[ωB97M-V//ωB97X-D3(BJ)] the gas-phase dissociative electron attachment e⁻ + TaO2I → TaOI⁻ + O (remark: not checked against measurements): thermodynamic threshold energy at 0 K = 4.94 eV
[r2SCAN-D4//ωB97X-D3(BJ)] the gas-phase dissociative electron attachment e⁻ + BuPO3H2 → CH3CH2CH2CH2P(O)OH + OH⁻, parent molecule: butylphosphonic acid (remark: not checked against measurements): thermodynamic threshold energy at 0 K = 3.23 eV
[r2SCAN-D4//ωB97X-D3(BJ)] gas-phase dissociative ionization e⁻ + SiH(OMe)2 → SiH(OMe) + OCH3⁺ (rearranged) + 2 e⁻ (remark: not checked against measurements): thermodynamic threshold energy at 0 K = 10.85 eV
[ωB97M-V//ωB97X-D3(BJ)] the gas-phase dissociative ionization e⁻ + TaH → Ta + H⁺ + 2 e⁻ (remark: not checked against measurements; a ground state's spin is unsure; an atom's spin-orbit lowering may be too small): thermodynamic threshold energy at 0 K = 15.78 eV
[B2GP-PLYP-D3(BJ)//ωB97X-D3(BJ)] gas-phase dissociative ionization e⁻ + ZnCl2(NMe3) → ZnCl(NMe3) + Cl⁺ + 2 e⁻ (remark: not checked against measurements): thermodynamic threshold energy at 0 K = 17.53 eV
[B2GP-PLYP-D3(BJ)//ωB97X-D3(BJ)] the gas-phase dissociative electron attachment e⁻ + ZrHCl2 → ZrCl2 + H⁻ (remark: not checked against measurements): thermodynamic threshold energy at 0 K = 2.51 eV
[ωB97M-V//ωB97X-D3(BJ)] dissociative electron attachment to gas-phase PtCl2(CO)2 yielding Cl⁻ and PtCl(CO)2 (remark: not checked against measurements): thermodynamic threshold energy at 0 K = -0.26 eV
[PBE0-D3(BJ)//ωB97X-D3(BJ)] gas-phase Te(SiH3)⁺ production via e⁻ + Te(SiH3)2 → Te(SiH3)⁺ + SiH3 + 2e⁻ (remark: not checked against measurements): thermodynamic threshold energy at 0 K = 11.19 eV
[CCSD(T)//ωB97X-D3(BJ)] electron-impact polar dissociation of Si(OH) gas to OH⁻ + Si⁺ (remark: not checked against measurements): thermodynamic threshold energy at 0 K = 11.36 eV
[PBE0-D3(BJ)//ωB97X-D3(BJ)] gas-phase dissociative electron attachment e⁻ + HfCl3(acac) → HfCl3⁻ + acac, acac: acetylacetonato (remark: not checked against measurements): thermodynamic threshold energy at 0 K = 4.27 eV
[r2SCAN-D4//ωB97X-D3(BJ)] gas-phase dissociative electron attachment e⁻ + MoOCl(NEtMe) → MoCl(NEtMe)⁻ + O (remark: not checked against measurements; a ground state's spin is unsure): thermodynamic threshold energy at 0 K = 5.65 eV
[B2GP-PLYP-D3(BJ)//ωB97X-D3(BJ)] gas-phase dissociative electron attachment e⁻ + AlCl2(NEt2) → AlCl(NEt2) + Cl⁻ (remark: not checked against measurements): thermodynamic threshold energy at 0 K = 1.56 eV
[CCSD(T)//ωB97X-D3(BJ)] gas-phase DEA reaction LaHCl2 + e⁻ → LaCl2⁻ + H (remark: not checked against measurements): thermodynamic threshold energy at 0 K = 1.45 eV
[B2GP-PLYP-D3(BJ)//ωB97X-D3(BJ)] gas-phase dissociative electron attachment e⁻ + NMe2Pr → CH3NCH2CH2CH3⁻ + CH3, parent molecule: N,N-dimethylpropylamine (remark: not checked against measurements): thermodynamic threshold energy at 0 K = 2.56 eV
[ωB97M-V//ωB97X-D3(BJ)] gas-phase dissociative electron attachment e⁻ + SiEt(NMe2)3 → SiEt(NMe2)2 + NMe2⁻ (remark: not checked against measurements): thermodynamic threshold energy at 0 K = 3.78 eV
[r2SCAN-D4//ωB97X-D3(BJ)] gas-phase dissociative ionization e⁻ + RhCp(NMe3) → Rh(NMe3)⁺ + Cp + 2 e⁻ (remark: not checked against measurements; a ground state's spin is unsure): thermodynamic threshold energy at 0 K = 9.21 eV